First-principles data

crystal  space group  system  functional  remark  result
single Ru atom on freestanding graphene with a H-terminated four-atom hole (one C and its three neighbours), one H on each of 6 rim atoms  -  -  HSE06+rVV10 on r²SCAN+rVV10 geometries  the same calculation in r2SCAN+rVV10 missed its lab check; a lower state that displaces an atom of the sheet isn't counted  depth of the deepest binding site below the free-atom energy (positive if bound) 2.56 eV; energy relative to an adatom on the pristine sheet at its deepest site -1.20 eV
model 3 of SiO2 on polar 4H-SiC surfaces  -  C atom (bonded to 1 F at 1.43 Å and 3 Si at 1.89 Å; bonded to the added F; 0.8 Å into the 4H-SiC from the interface at the C face (000-1) of 4H-SiC) at a C dangling bond (backed by three Si) with added F (charge 0; at the interface at the C face (000-1) of 4H-SiC) in a stack  PBEsol ΔSCF on HSE06 geometries  atoms' shifts narrowly missed their lab check; one small model of the interface  C 1s BE shift vs. the same atom without the defect 1.74 eV; initial-state C 1s binding energy shift relative to the same atom in the defect-free structure 1.78 eV; ΔEB^final(C 1s), screening term only, vs. the same atom without the defect -0.04 eV
As dangling bond (backed by two Ga) with added H near the interface of Al2O3 on As-terminated GaAs(001)  -  0.7 Å beneath the top (001) surface of GaAs, As-terminated, in contact with Al2O3, interface 1  HSE06  one site in one model; a lower structure may be missing; not checked against measurements  energy required to remove the H atom to a free neutral atom at fixed defect charge 0 2.84 eV; binding energy relative to an isolated H atom (positive if bound) with the Fermi level at the valence band maximum of GaAs 1.79 eV; energy released on binding a free H atom with the Fermi level in the middle of the GaAs band gap 2.41 eV; binding energy relative to an isolated H atom with the Fermi level at the conduction band minimum of GaAs (positive = bound) 2.26 eV
As-doped 2H-WS2 (P63/mmc) with 1.56% of S sites substituted (5.7×10²⁰ cm⁻³)  -  layered bulk, neutral dopants in a periodic supercell, undoped r2SCAN+rVV10 lattice parameters, without SOC  HSE06 on r²SCAN+rVV10 geometries  not checked against measurements  valence-band shift ΔEv relative to the undoped crystal, aligned at the host cores 0.116 eV; valence-band-edge spectral weight after doping 97 %; percentage contribution of arsenic to the valence band maximum (VBM) 1.6 %; CBM shift upon doping, with host-core alignment 0.018 eV; CBM spectral weight 98 %; As-projected weight of the conduction-band edge 0.3 %
the gas-phase reaction SiH3OH → SiH2OH + H  -  -  ωB97M-V//PBE0-D3(BJ)  not checked against measurements  ΔrH(298 K) 389.4 kJ/mol
single Nb atom on freestanding 1H-MoS2 monolayer with two adjacent S vacancies in the top S layer  -  binding site reached from above the sheet  r²SCAN+rVV10  this method missed its lab check  Δz from the sheet mid-plane (positive upward) 1.90 Å
TaN  P-6m2  free-standing 1.07 nm diameter [0001] nanowire, Ta12N12 per period, 24 atoms in total  RPBE on rescaled r²SCAN geometries  functionals differ widely on its moments; another spin state competes  DOS at EF 0.366 states/(eV atom)
symmetric Σ9 (221)[1-10] tilt boundary with Al-for-Ru substitution in RuAl (CsCl prototype)  -  number of solute atoms per unit GB area = 1.25 nm⁻²  r²SCAN + Landauer transport  this method missed its lab check on pure metals' clean boundaries; may not be converged  segregation-induced change in GB specific resistance 0.262 fΩ m²; specific resistance 1.11 fΩ m²; mean probability of electron backscattering at the interface 60.5 %; Landauer conductance per unit area 0.5441 ×10¹⁵ S/m²
five-coordinate site of α-AlF3(01-12)  -  reaction Al(hfac)* + 2 F* → Al vacancy + AlF2(hfac)(g) at a top Al atom (originally bonded to 5 F), simulation cell with a 1.92 nm² cross-section parallel to the surface  r²SCAN+rVV10  not checked against measurements  energy change on desorption of the etch product 6.00 eV
stack of α-In2Se3-type In2S3 (fourfold side up), α-In2Se3-type In2S3 (fourfold side up) and α-In2Se3-type In2S3 (fourfold side down) (bottom to top) in AcBbA BaCcB CaAbC stacking  -  stacking notation starts at the bottom, capitals mark anions  rev-vdW-DF2  not checked against measurements  lattice constant (fixed at the monolayer value) 3.891 Å
the reaction CH3C(O)O* → CH2C(O)O* + H* on Cu(111)  -  -  harmonic transition-state theory on RPBE//rev-vdW-DF2  -  base-10 logarithm of the forward reaction rate constant in s⁻¹ at 200 °C -10.3; base-10 logarithm of the forward reaction rate constant in s⁻¹ at 300 °C -6.4; base-10 logarithm of the forward reaction rate constant in s⁻¹ at 400 °C -3.7; lg(k_rev/s⁻¹) at 300 °C, site-normalised, unit coverages 8.3
product complex of the gas-phase ligand exchange Ir(MeCp)(chd) + Al(CH3)3 → Ir(CH3)(chd) + Al(MeCp)(CH3)2  -  singlet; chd: 1,3-cyclohexadiene  PBE0-D3(BJ)//ωB97X-D3(BJ)  not checked against measurements  H − H(separated reactants) at 298 K 17.4 kJ/mol
Ti5Si3  P63/mcm  vacancy-assisted cobalt migration, on the Ti sublattice, in a pair with one Ti vacancy  r2SCAN  -  local magnetic moment on Co in the transition state 1.37 μ_B; saddle-point relaxation volume -5.7 Å³; closest Co-Si contact in the saddle-point configuration 2.50 Å; closest Co-Ti contact in the saddle-point configuration 2.53 Å
CH3CCHCCH3* → CH3CCHCCH2* + H* on the Al-terminated θ-CuAl2(001) surface  -  -  r²SCAN+rVV10//rev-vdW-DF2  not checked against measurements  ΔEr (each adsorbed species calculated separately) 0.16 eV
polar orthorhombic (Pca21) ZrO2 with Ge on 6.25% of the cation sites  -  (001) film with εxx = εyy = 0% in the film plane, one quasirandom Zr30Ge2O64 supercell, monodomain, index 1 for the long axis, index 3 for the polarization direction relative to fluorite  PBEsol  not checked against measurements  elastic modulus C44 76 GPa; elastic modulus C55 61 GPa; elastic modulus C66 99 GPa
oxidation by aqueous HO2⁻ of the Si-Si bond at a (100)-like Si(OH)F-Si edge site of the H-terminated Si10 cage model of silicon  -  3 more waters included explicitly, 1 mol dm⁻³ etchant, oxidation proceeds stepwise  r²SCAN-D4/SMD//B3LYP-D4  this method missed its lab check  ΔG of the reactant complex vs. separated reactants (25 °C) -28.4 kJ/mol; ΔG of the adduct intermediate with respect to the separate reactants at 25 °C -28.8 kJ/mol; TS2 free energy relative to the sum of the isolated reactants (Si-O forms as Si-Si and O-O break with H transfer, T = 25 °C) -41.5 kJ/mol; relative Gibbs energy of the post-reaction complex (25 °C, separated reactants as zero) -533.0 kJ/mol
face-centered cubic Rh  -  substitutional tungsten atom  PBEsol  this method missed its lab check  relaxation volume ΔV_rel 1.9 Å³; strain derivative of the formation energy under tensile biaxial strain in the (111) plane -53 meV/%; dE_f/dε (uniaxial stress ∥ [100], tensile ε > 0) -14 meV/%
H2O on clean Ge(111)-(2×2) with adatoms and rest atoms  -  0.60 intact molecules per nm²  r²SCAN+rVV10  -  net atoms-in-molecules (Bader) charge on the adsorbate -0.02 e; adsorption-induced vacuum level shift -0.08 eV
heavily bismuth-doped 4H-SiC (P6_3mc) with 1.56% silicon-site substitution (7.6×10²⁰ cm⁻³)  -  periodically repeated neutral dopants, k site coordinated by 4 C, r2SCAN lattice constants of the pristine host, site symmetry 3m, no SOC  HSE06 on r²SCAN geometries  not checked against measurements; another form is close in energy, and other methods may prefer it  magnetic moment per dopant atom 0.99 μ_B; Bi local moment 0.15 μ_B; magnetization on the sites adjacent to Bi 0.31 μ_B
gaseous CrS2  -  name: chromium disulfide  ωB97X-D3(BJ)  -  Cr(center)–S(ligand) distance 2.052 Å; S–Cr–S interatomic angle 121 °
interstitial N at the coincidence interface of tetragonal MoSi2(110) with β-Si3N4(0001)  -  1 solute per 0.53 nm², 3:1 surface unit cell match, twist angle 29.9°, Si3N4 strain 3.1% and 2.8%  PBEsol  not checked against measurements; an idealized interface, with no sites tried inside the Si3N4  segregation energy at the most stable site, relative to an interstitial site in bulk MoSi2 (negative = favourable) -3.15 eV
alpha-Al2O3  R-3c  defect pair of an aluminum vacancy defect and an interstitial hydrogen atom, charge 0, spin 1, about C1 symmetry, nucleus: Al with 6 O at 1.82 to 1.99 Å, 4.91 Å from the atom with the most spin  DD-PBE0 on HSE06 geometries  the ground state is unsure  aluminum-27 nuclear quadrupole coupling eQV_zz/h 3.28 MHz; spin-up minus spin-down electron count in the atom's Voronoi cell -0.007 electrons
amorphous In-Ga-Zn-O (In:Ga:Zn = 1:1:4)  -  O atom (bonded to 1 Ga and 2 Zn; to 1 In, 1 Ga and 2 Zn without the defect; 2.75 Å from the defect) at an O vacancy (charge 0; the missing O was bonded to 2 In and 2 Zn; nearest metals In at 1.8 Å, In at 2.2 Å, Zn at 2.4 Å, Zn at 3.0 Å and Zn at 3.4 Å)  LAK on r²SCAN geometries  such values missed their lab check; a learned potential made the glass; it may ionize in a larger cell; the sign means little, as η is near 1  ¹⁷O NMR quadrupolar coupling parameter C_Q 3.35 MHz
amorphous InGaZnO4 (cooled at 270 K/ps)  -  O atom (neighbours Ga at 1.80 Å (which has 4 O), Zn at 1.93 Å (5 O), In at 2.10 Å (6 O)), defect-free, quenched sample 2  r²SCAN ΔSCF  not checked against measurements; a learned potential made the glass  core-electron binding energy shift ΔCEBE of O 1s from the O mean in the defect-free film -0.46 eV